compound	system	theory	remark	result
aqueous cleavage of the Ge-O bond of Ge(OH)2F-OSiH3 (a cluster model of SiGe's oxide) by H2O2 (keeping its O-O bond)	extra explicit waters: 3, etchant: 1 M, mechanism: associative	ωB97M-V/SMD//B3LYP-D4	this method missed its lab check	ΔG‡(25 °C, largest rise from reactants or any earlier minimum) 51.8 kJ/mol; lg(k/s⁻¹) per bond from Eyring theory at 25 °C and c(etchant) = 1 mol/L 3.7; base-10 logarithm of the second-order rate constant per bond in L/(mol·s) from the Eyring equation at 25 °C and infinite dilution 3.7
the aqueous cleavage of the Si-O bond of Si(OH)3-OSi(OH)3 (a cluster model of SiO2) by F⁻	2 further explicit waters, etchant at 1 mol/L, associative path	DLPNO-CCSD(T)/CBS//B3LYP-D4 plus ωB97M-V/SMD solvation	this method missed its lab check	ΔG‡(25 °C, largest rise from reactants or any earlier minimum) 54.0 kJ/mol; lg(k/s⁻¹) per bond from Eyring theory at 25 °C and c(etchant) = 1 mol/L 3.3
aqueous oxidation of the Si-H bond of Si(SiH3)(NH2)(OH)-H (a cluster model of silicon with nitrogen) by HO2⁻	alternative path (not the lowest found) via multi-step oxidation, 3 extra explicit waters, 1 M etchant	ωB97M-V/C-PCM//B3LYP-D4	this method missed its lab check; rough, as a constrained structure stands in for a saddle; probably too high, as this functional overestimates saddles with a long O-O bond	ΔG‡(25 °C, largest rise from reactants or any earlier minimum) 74.4 kJ/mol
aqueous oxidation of the Ge-Si bond of Ge(SiH3)(OH)2-SiH3 (a cluster model of SiGe) by peracetic acid with HF	extra explicit H2O: 3, etchant: 1 M and preassociated, oxidation: multistep	PBE0-D3(BJ)/SMD//B3LYP-D4	this method missed its lab check; ωB97M-V's barriers for Ge and SiGe are far above those from measured etch rates	ΔG‡(25 °C, largest rise from reactants or any earlier minimum) 76.1 kJ/mol; lg(k/s⁻¹) per bond from Eyring theory at 25 °C and c(preassociated etchant) = 1 mol/L -0.5
breaking of the germanium–germanium bond in GeH$_{2}$(GeH$_{3}$)-GeH$_{3}$ (a molecular model of germanium) by the HF$_{2}$⁻ anion with the NH$_{4}$⁺ cation in water	with 3 additional explicit waters, etchant as a preformed complex at 1 M, direct adduct-free alternative to the lowest pathway located	PBE0-D3(BJ)/SMD//B3LYP-D4	this method missed its lab check; rough, as a constrained structure stands in for a saddle; ωB97M-V's barriers for Ge and SiGe are far above those from measured etch rates	ΔG‡(25 °C, largest rise from reactants or any earlier minimum) 163.4 kJ/mol
reaction SiH(SiH$_{3}$)(OH)-SiH$_{3}$ + HF$_{2}$⁻ (Si-Si cleavage, aqueous, Si cluster model)	extra explicit waters: 3, etchant: 1 M, mechanism: associative	LC-ωPBE-D3(BJ)/SMD//B3LYP-D4	this method missed its lab check	ΔG‡(25 °C, largest rise from reactants or any earlier minimum) 81.1 kJ/mol; lg(k/s⁻¹) per bond from Eyring theory at 25 °C and c(etchant) = 1 mol/L -1.4
the aqueous cleavage of the Si-O bond of Si(NH2)3-OSiH3 (a cluster model of silicon oxynitride) by HF2⁻	3 further explicit waters, etchant at 1 mol/L, an alternative to the lowest path found, associative path	LC-ωPBE-D3(BJ)/SMD//B3LYP-D4	this method missed its lab check	ΔG‡(25 °C, largest rise from reactants or any earlier minimum) 90.0 kJ/mol
wet-chemical oxidation of the In-P bond in InP (In(OH)$_{2}$(H$_{2}$O)-PH$_{2}$ cluster) by aqueous H$_{2}$O$_{2}$ containing H$_{3}$O⁺	extra explicit H2O: 3, etchant: 1 M and preassociated, oxidation: multistep	LC-ωPBE-D3(BJ)/SMD//B3LYP-D4	this method missed its lab check; the metal has fewer neighbors than in many solids, so may react far more easily than its film; the metal may hold too few waters; ωB97M-V's barriers on metals are below measured ones	ΔG‡ at 25 °C (maximum rise in G from the reactants or any prior on- or off-path minimum) 128.5 kJ/mol; lg(k/s⁻¹) per bond from Eyring theory at 25 °C and c(preassociated etchant) = 1 mol/L -9.7
NH$_{3}$-mediated Si–Ge bond scission in the SiGe model cluster Si(GeH$_{3}$)(OH)$_{2}$-GeH$_{3}$ in water	extra explicit waters: 3, etchant: 1 M, mechanism: associative	LC-ωPBE-D3(BJ)/SMD//B3LYP-D4	this method missed its lab check; ωB97M-V's barriers for Ge and SiGe are far above those from measured etch rates	ΔG‡(25 °C, largest rise from reactants or any earlier minimum) 86.8 kJ/mol; lg(k/s⁻¹) per bond from Eyring theory at 25 °C and c(etchant) = 1 mol/L -2.4
Si-O scission by HO$_{2}$⁻(aq) (no O-O scission in the anion, SiO$_{2}$ modeled as the cluster Si(OSiH$_{3}$)(OH)$_{2}$-OSiH$_{3}$)	extra explicit waters: 3, etchant: 1 M, mechanism: associative	r2SCAN-D4/SMD//B3LYP-D4	this method missed its lab check	ΔG‡(25 °C, largest rise from reactants or any earlier minimum) 66.8 kJ/mol; lg(k/s⁻¹) per bond from Eyring theory at 25 °C and c(etchant) = 1 mol/L 1.1
Si–N bond cleavage by aqueous HF$_{2}$⁻ in the silicon nitride cluster model SiH(OH)$_{2}$-NHSiH$_{3}$	3 added explicit waters, c(etchant) = 1 mol/L, associative path instead of the lowest path located	ωB97M-V/C-PCM//B3LYP-D4	this method missed its lab check; ωB97M-V's Si-N barriers are far below those from measured etch rates	ΔG‡(25 °C, largest rise from reactants or any earlier minimum) 70.7 kJ/mol
aqueous oxidation of the Si-Si bond of Si(AsH2)(SiH3)(OH)-SiH3 (a cluster model of silicon with arsenic) by peracetic acid	3 extra explicit H2O, [etchant] = 1 M, multistep oxidation pathway	ωB97M-V/SMD//B3LYP-D4	this method missed its lab check	ΔG‡(25 °C, largest rise from reactants or any earlier minimum) 87.0 kJ/mol; lg(k/s⁻¹) per bond from Eyring theory at 25 °C and c(etchant) = 1 mol/L -2.4; base-10 logarithm of the second-order rate constant per bond in L/(mol·s) from the Eyring equation at 25 °C and infinite dilution -2.4
the aqueous cleavage of the Si-H bond of Si(SiH3)(SnH3)(OH)-H (a cluster model of SiGeSn) by HF	3 further explicit waters, etchant at 1 mol/L, associative path	LC-ωPBE-D3(BJ)/SMD//B3LYP-D4	this method missed its lab check	ΔG‡(25 °C, largest rise from reactants or any earlier minimum) 70.0 kJ/mol; lg(k/s⁻¹) per bond from Eyring theory at 25 °C and c(etchant) = 1 mol/L 0.5
GeH$_{2}$(OH)–SGeH$_{3}$ + H$_{3}$O⁺(aq) (Ge–S acid hydrolysis, GeS$_{2}$ cluster model)	direct mechanism with no adduct intermediate, 3 additional explicit waters, etchant concentration 1 mol/L	LC-ωPBE-D3(BJ)/SMD//B3LYP-D4	this method missed its lab check; probably too high, as the hydronium must stay beside the bond	ΔG‡(25 °C, largest rise from reactants or any earlier minimum) 105.2 kJ/mol; lg(k/s⁻¹) per bond from Eyring theory at 25 °C and c(etchant) = 1 mol/L -5.6
the aqueous cleavage of the Si-C bond of Si(OH)2F-CH2SiH3 (a cluster model of SiC or SiCO) by water	3 further explicit waters, in pure water, associative path	ωB97M-V/SMD//B3LYP-D4	this method missed its lab check	ΔG‡(25 °C, largest rise from reactants or any earlier minimum) 171.8 kJ/mol; log₁₀(k$_{TST}$/s⁻¹) per bond (pure H₂O, 25 °C) -17.3
wet-etch step in which aqueous OH⁻ breaks the Ge-H bond of SiGe (modeled as the cluster GeH$_{2}$(SiH$_{3}$)-H)	with 3 extra explicit water molecules and 1 M etchant, via a direct route with no adduct, other than the lowest route identified	r2SCAN-D4/SMD//B3LYP-D4	this method missed its lab check; ωB97M-V's barriers for Ge and SiGe are far above those from measured etch rates	ΔG‡(25 °C, largest rise from reactants or any earlier minimum) 120.0 kJ/mol